Calculated properties

compound & symmetry & case & method & remark & result & experimental value \\
\hline
Li2AgAuO2 & Fmmm & - & SevenNet-0 (machine-learned potential) & - & Voigt–Reuss–Hill shear modulus 18.99 GPa; Young's modulus (Voigt–Reuss–Hill average) 51.03 GPa; ν_VRH 0.344; v_L (polycrystal) 3.370 km s⁻¹; polycrystalline transverse sound velocity 1.645 km s⁻¹; elastic Debye temperature θ_D 229.2 K & - \\
WGeSi & C2/m & As substituting for Ge, 1 in 12 & PBEsol & - & near-Fermi-level density of states (DOS, window half-width ≈ 0.4 eV) 0.211 states/eV per atom & - \\
Si2CGe & Pmn21 & (100)-oriented surface, 4.9 Å film & PBEsol & - & near-Fermi-level density of states (DOS, window half-width ≈ 0.2 eV) 0.395 states/eV per atom & - \\
B20 RhSi & P213 & - & PBE & - & a-axis lattice constant 4.717 Å & a = 4.675 Å (FeSi type (B20), X-ray diffraction) \\
theta-TaN & - & (11-20)-oriented surface, 8.8 Å film & PBE & - & near-Fermi-level density of states (DOS, window half-width ≈ 0.2 eV) 0.506 states/eV per atom & - \\
rock salt SnTe & - & (001)-oriented surface, 12.5 Å film & LDA & - & theoretical lowest direct band-gap energy E_dir 0.359 eV & bulk SnTe (NaCl type, Fm-3m): band gap = 0.3 eV \\
ordered Rb0.5K0.5Cl & P4/mmm & Sr-on-K substitution (Sr(K)), 1 in 8 & PBE+D3(BJ) & doubtful: it includes the strain energy of another functional's geometry & energy of substitution 1.15 eV & - \\
Sn3H & - & atomically thin sheet, with Cl for the outermost H & PBEsol & doubtful & workfunction 6.27 eV & - \\
GaAl3As3Bi & R3m & (11-20) surface, 10.3 Å film & PBEsol & - & theoretical lowest direct band-gap energy E_dir 0.685 eV & - \\
Al & - & (110)-oriented surface, 9.9 Å film & SevenNet-0 (machine-learned potential) & - & surface energy per unit area 0.71 J m-2 & Al (Fm-3m): mean surface energy = 1.08 J/m² (solid at melting point) \\
BN & Fmm2 & atomically thin sheet, 1 layer & rev-vdW-DF2 & - & ionisation energy 5.97 eV & - \\
Pb2SnSeTe2 & P-3m1 & (10-10)-oriented surface, 7.8 Å film & PBE & - & E_vac − E_CBM 4.03 eV & - \\
chalcopyrite CdSiAs2 & - & - & LDA & - & theoretical lowest direct band-gap energy E_dir 0.652 eV & band gap = 1.6 eV (chalcopyrite, 298 K) \\
ZrTi2N3 & P-3m1 & (10-10) surface, 5.3 Å film & PET-OMat-S (machine-learned potential) & - & surface energy per unit area 2.50 J m-2 & - \\
TaNb2C3 & Immm & (001)-oriented surface, 9.5 Å film & PET-OMAD-S (machine-learned potential) & - & surface energy per unit area 3.13 J m-2 & - \\
Al3SbP2 & Cc & neutral P vacancy (V(P)) (site 2 of 2), 36-atom cell & r2SCAN & - & mean radial shift ⟨Δr⟩ of the defect's first neighbours (negative if inward) -0.153 Å; maximum host-atom displacement 0.531 Å & - \\
CdHg2ZnTe4 & I-4 & In-on-Cd substitution (In(Cd)), 1 in 4 & rev-vdW-DF2 & - & theoretical electronic gap between occupied and empty levels 0.000 eV & - \\
KRbMn2F6 & Fm-3m & - & PBE & not the ground state & mass density 3.702 g cm⁻³; mean distance to the closest neighbouring atom 2.315 Å; a-axis lattice constant 8.551 Å; avg. distance from Rb to its 12 NNs 3.023 Å; avg. distance from K to its 12 NNs 3.023 Å & - \\
baddeleyite-type HfO2 & - & (010)-oriented surface, 5.2 Å film & SCAN & - & ionisation energy 4.09 eV & - \\
MoTaS2Se2 & P3m1 & Sb-on-S substitution (Sb(S)) (next to 3 Ta), 1 in 8 & MACE-MPA-0 (machine-learned potential) & doubtful: it includes the strain energy of another functional's geometry & energy of substitution 1.87 eV & - \\
hexagonal diamond (C) & - & (0001)-oriented surface, 8.3 Å film, hydrogen-capped & r2SCAN+D3(BJ) & - & theoretical E_g 2.92 eV & bulk C (diamond): band gap = 5.5 eV (indirect, CVD diamond, EELS) \\
HfZr2N3 & Immm & - & SevenNet-l3i5 (machine-learned potential) & - & lowest q = 0 optical phonon frequency ν_opt (minus sign if imaginary) 121.0 cm-1 & - \\
Cs2CdS2O6 & R-3m & - & SevenNet-l3i5+D3(BJ) (machine-learned potential) & - & bulk modulus B 32 GPa & - \\
BaFe2PAs & I4mm & - & PBEsol & - & near-Fermi-level density of states (DOS, window half-width ≈ 0.2 eV) 0.563 states/eV per atom & - \\
ordered Sn0.5Ge0.5O2 & Cmmm & (100)-oriented surface, 9.7 Å film & HSE06@PBE & - & E_vac − E_CBM 6.96 eV & - \\
Al2AsP & Pmc21 & (010) surface, 20.4 Å film & PBE & doubtful: it includes the strain energy of another functional's geometry & surface energy per unit area 0.66 J m-2 & - \\
ScGaAlN3 & P3m1 & Mg-on-Sc substitution (Mg(Sc)), 1 in 4 & PBE & - & a-axis lattice constant 3.034 Å; cell parameter along the c axis 7.396 Å; ⟨d⟩ from the doped site to its 6 NNs 2.205 Å; atomic volume change ΔΩ/Ω_0 -1.050 % & - \\
RbSn2AsBr2 & P-6m2 & Cl substituting for Br, 1 in 8 & HSE06 & doubtful & theoretical maximum bandgap in the neighbourhood of the Fermi energy 0.294 eV & - \\
CdMgZn2O4 & Amm2 & - & PBE0@PBE & - & theoretical E_g 3.02 eV & - \\
Sr2TiRuO6 & P4/mmm & Na substituting for Sr, 1 in 8 & LDA & - & energy of substitution 3.47 eV & - \\
CaCdF4 & Pmmn & (100)-oriented surface, 5.8 Å film & PBE & - & surface energy per unit area 0.57 J m-2 & - \\
Ga2AlAs2Sb & Imm2 & - & PET-OMAD-S (machine-learned potential) & - & lowest q = 0 optical phonon frequency ν_opt (minus sign if imaginary) 63.43 cm-1 & - \\